PET-MAD-S 1.6 (machine-learned potential) run on intermetallic Ca2Pt2Ga (Immm, No. 71) finished: E_form = -1.04 eV atom⁻¹
r2SCAN+rVV10 run on lanthanum lutetium sulfide (LaLu3S8) (P1, No. 1) finished: cell volume per atom = 22.6 Å³ per atom
HSE06 run on Zr5MoC2N4 (P-6m2, No. 187) finished: DOS near E_F (about ±0.4 eV) = 0.279 states/eV per atom
HSE06 run on intermetallic CoPd5 (Cmmm, No. 65) finished: calculated electronic band gap = 0.00 eV